Q: What does HSE06 give for Cs2 S1 Te2 Zn2 in C2/m?
A: The computed smallest direct gap is 2.595 eV.

Q: What does LDA give for C3 Ca3 Se1(11-20) in P-6m2 (4.0 Å thin film)?
A: The computed smallest direct gap is 0.857 eV.